formula & space group & system & method & remark & defect formation enthalpy ΔH$_f$ [eV] \\
\hline
Ga3Al5Sb8 & R3m & neutral Ga vacancy (site 3 of 3), 48-atom cell, from the pure elements & PET-MAD-S 1.6 (machine-learned potential) & - & 2.78 \\
Sn$_3$PtS$_6$Te$_2$ & Cm & neutral S-site vacancy (site 1 of 4), 24-atom host supercell, chemical potentials taken from the elemental phases & PET-OMAD-S (machine-learned potential) & - & 1.70 \\
Pt4Cu3Sn & I4/mmm & neutral N interstitial, 32-atom cell, from the pure elements & optB88-vdW & doubtful: it includes the strain energy of another functional's geometry & 3.07 \\
Au$_3$Ag$_{12}$In & P4/mmm & neutral interstitial Kr atom, 32-atom host supercell, chemical potentials taken from the elemental phases & BEEF-vdW & doubtful: it includes the strain energy of another functional's geometry & 9.02 \\
Zr2Pt3PdSi4 & P-4m2 & neutral Si interstitial, 40-atom cell, from the pure elements & HSE & doubtful: it includes the strain energy of another functional's geometry & 3.40 \\
ordered InP$_{0.5}$Sb$_{0.5}$ & Pm & neutral Sb-site vacancy (site 2 of 3), 24-atom host supercell, chemical potentials taken from the elemental phases & LDA & doubtful: it includes the strain energy of another functional's geometry & 2.63 \\
Y$_2$CS & R$\bar{3}$m & neutral C-site vacancy, 28-atom host supercell, chemical potentials taken from the elemental phases & HSE & doubtful: it includes the strain energy of another functional's geometry & 0.97 \\
Ga$_4$BAs$_5$ & I$\bar{4}$ & neutral Ga-on-B antisite defect, 40-atom host supercell, chemical potentials taken from the elemental phases & PET-OMat-S (machine-learned potential) & - & -0.76 \\
Ga$_6$AlAsSb$_6$ & R3m & neutral Al-on-Sb antisite defect (site 5 of 6), 42-atom host supercell, chemical potentials taken from the elemental phases & PET-MAD-S 1.6 (machine-learned potential) & - & 1.70 \\
La3Y5S8 & R-3m & neutral S vacancy (next to 3 La and 3 Y), 32-atom cell, from the pure elements & r2SCAN+rVV10 & - & 5.06 \\
Sc2CoGa & P4/mmm & neutral Ga vacancy, 32-atom cell, from the pure elements & HSE & doubtful: it includes the strain energy of another functional's geometry & 2.04 \\
CdZn$_5$SeTe$_5$ & P3m1 & neutral interstitial F atom, 36-atom host supercell, chemical potentials taken from the elemental phases & r2SCAN+D3(BJ)-ATM & - & -2.07 \\
aluminium selenide & P3m1 & neutral native Al interstitial, Se-rich limit, 45-atom supercell & r2SCAN+D3(BJ)-ATM & - & 4.66 \\
Ti$_6$VSb$_2$ & P$\bar{6}$2m & neutral vanadium-on-Sb antisite defect, 27-atom host supercell, chemical potentials taken from the elemental phases & SCAN+rVV10 & doubtful: it includes the strain energy of another functional's geometry & 2.71 \\
La$_2$Ni$_2$Zn & Immm & neutral La-site vacancy, 30-atom host supercell, chemical potentials taken from the elemental phases & r²SCAN & - & 1.83 \\
Ti$_6$Rh$_7$Al$_{16}$ & Fm$\bar{3}$m & neutral Al-site vacancy (9-fold site), 29-atom host supercell, chemical potentials taken from the elemental phases & r²SCAN & - & 2.81 \\
AgBi$_3$O$_4$Br$_2$ & Amm2 & neutral Br-site vacancy (20-fold site), 30-atom host supercell, chemical potentials taken from the elemental phases & r2SCAN+D3(BJ) & - & 3.63 \\
ZrNbGe$_2$Sb$_2$ & P4mm & neutral interstitial C atom, 24-atom host supercell, chemical potentials taken from the elemental phases & HSE & doubtful: it includes the strain energy of another functional's geometry & 2.40 \\
Al$_6$N$_2$P$_3$As & Cm & neutral P-site vacancy (site 2 of 3), 36-atom host supercell, chemical potentials taken from the elemental phases & GGA-PBEsol & - & 2.89 \\
NbPtCu$_4$ & F$\bar{4}$3m & neutral Cu-site vacancy, 24-atom host supercell, chemical potentials taken from the elemental phases & r²SCAN & - & 0.69 \\
HfTiPt$_2$Se$_8$ & C2 & neutral Hf-on-Pt antisite defect (site 2 of 2), 36-atom host supercell, chemical potentials taken from the elemental phases & r2SCAN+D3(BJ)-ATM+SOC & doubtful: it includes the strain energy of another functional's geometry & -3.30 \\
B4P2AsSb & P-4m2 & neutral B-on-P antisite, 32-atom cell, from the pure elements & GGA-PBEsol & - & 2.72 \\
Au7Cu2 & P-62m & neutral B interstitial, 27-atom cell, Au-rich & r2SCAN+SOC & doubtful: it includes the strain energy of another functional's geometry & 1.23 \\
Zr$_4$Mo$_4$CN$_7$ & Pm & neutral N-site vacancy (site 1 of 7), 32-atom host supercell, chemical potentials taken from the elemental phases & HSE & doubtful: it includes the strain energy of another functional's geometry & 2.57 \\